InB2P3 in P3m1 by SevenNet-0 (machine-learned potential) (remark: doubtful: the cell is unstable against strain in DFT) => G_VRH 10.13 GPa, Young's modulus E in the Hill approximation 29.12 GPa, C11 134.9 GPa, C12 96.35 GPa, C13 42.22 GPa, C33 97.71 GPa
InAl2B2N5 in Imm2 by PET-OMat-S (machine-learned potential) => G_VRH 124.0 GPa, Young's modulus E in the Hill approximation 312.0 GPa, ν_VRH 0.258, polycrystalline longitudinal sound velocity 9.082 km s⁻¹, shear sound speed (polycrystalline) 5.184 km s⁻¹, Debye temperature derived from elastic moduli 813.4 K
MgMoAu2 in P4/mmm by PET-OMat-S (machine-learned potential) => G_VRH 38.76 GPa, Young's modulus E in the Hill approximation 105.4 GPa, C11 158.0 GPa, C12 95.91 GPa, C13 118.5 GPa, C33 144.8 GPa
Ca4Ir2Pt2C3N in Fmmm by PET-OMat-S (machine-learned potential) => G_VRH 42.51 GPa, Young's modulus E in the Hill approximation 111.1 GPa, ν_VRH 0.307, polycrystalline longitudinal sound velocity 4.440 km s⁻¹, shear sound speed (polycrystalline) 2.343 km s⁻¹, Debye temperature derived from elastic moduli 299.8 K
BeZnPb2Sb2As2 in P1 by PET-MAD-S 1.6 (machine-learned potential) => G_VRH 24.90 GPa, Young's modulus E in the Hill approximation 64.00 GPa, frequency of the highest optical mode at Γ in the computed cell 504.6 cm^-1, ν_VRH 0.285, polycrystalline longitudinal sound velocity 3.548 km s⁻¹, shear sound speed (polycrystalline) 1.945 km s⁻¹
GaAlNSb in Pmc21 by PET-OMAD-S (machine-learned potential) => G_VRH 31.53 GPa, Young's modulus E in the Hill approximation 84.18 GPa, ν_VRH 0.335, polycrystalline longitudinal sound velocity 4.889 km s⁻¹, shear sound speed (polycrystalline) 2.435 km s⁻¹, Debye temperature derived from elastic moduli 309.5 K
Mn2W in C2/m by SevenNet-l3i5 (machine-learned potential) => G_VRH 73.63 GPa, Young's modulus E in the Hill approximation 202.3 GPa, ν_VRH 0.374, polycrystalline longitudinal sound velocity 5.317 km s⁻¹, shear sound speed (polycrystalline) 2.386 km s⁻¹, Debye temperature derived from elastic moduli 344.6 K
Ga4PAs2Sb in P-4m2 by GFN1-xTB (tight binding) => G_VRH 27.59 GPa, Young's modulus E in the Hill approximation 71.73 GPa, C11 100.0 GPa, C12 32.73 GPa, C13 46.08 GPa, C33 87.86 GPa
Mo2PtNi in P4/mmm by PET-OMat-S (machine-learned potential) => G_VRH 110.2 GPa, Young's modulus E in the Hill approximation 287.5 GPa, C11 318.8 GPa, C12 223.9 GPa, C13 190.3 GPa, C33 358.3 GPa
Na2PtI2Br4 in P-1 by rVV10 => G_VRH 7.65 GPa, Young's modulus E in the Hill approximation 20.11 GPa, frequency of the highest optical mode at Γ in the computed cell 205.4 cm^-1, enthalpy of mixing ΔH_mix from the R-3 end members Na2PtI6 and Na2PtBr6 5.424 meV atom⁻¹, ν_VRH 0.314
YIn2ScO6 in P1 by GGA-PBEsol => G_VRH 58.42 GPa, Young's modulus E in the Hill approximation 155.9 GPa, ν_VRH 0.334, polycrystalline longitudinal sound velocity 6.364 km s⁻¹, shear sound speed (polycrystalline) 3.176 km s⁻¹
K6S2Se in I4/mmm by GGA-PBEsol => G_VRH 9.55 GPa, Young's modulus E in the Hill approximation 24.57 GPa, C11 31.36 GPa, C12 14.35 GPa, C13 11.60 GPa
Ba3InO5 in I4/mcm by MACE-MPA-0 (machine-learned potential) => G_VRH 25.32 GPa, Young's modulus E in the Hill approximation 66.31 GPa, C11 82.64 GPa, C12 41.17 GPa, C13 43.48 GPa, C33 104.1 GPa
Al3Rh3Ni2PdZn3 in Imm2 by MACE-MPA-0 (machine-learned potential) (remark: doubtful: the cell is unstable against strain in DFT) => G_VRH 58.38 GPa, Young's modulus E in the Hill approximation 157.0 GPa, ν_VRH 0.344, polycrystalline longitudinal sound velocity 5.411 km s⁻¹, shear sound speed (polycrystalline) 2.637 km s⁻¹, Debye temperature derived from elastic moduli 371.8 K
Hf3TiCN3 in Pmmm by PET-OMAD-S (machine-learned potential) => G_VRH 163.2 GPa, Young's modulus E in the Hill approximation 401.5 GPa, ν_VRH 0.230, polycrystalline longitudinal sound velocity 6.255 km s⁻¹, shear sound speed (polycrystalline) 3.706 km s⁻¹, Debye temperature derived from elastic moduli 547.3 K
Ba2Ag5BiSe2S4 in C2/m by PET-MAD-S 1.6+D3(BJ) (machine-learned potential) => G_VRH 18.55 GPa, Young's modulus E in the Hill approximation 49.86 GPa, frequency of the highest optical mode at Γ in the computed cell 297.3 cm^-1, enthalpy of mixing ΔH_mix from the C2/m end members Ba2Ag5BiS6 and Ba2Ag5BiSe6 2.82 meV atom⁻¹, ν_VRH 0.344, polycrystalline longitudinal sound velocity 3.472 km s⁻¹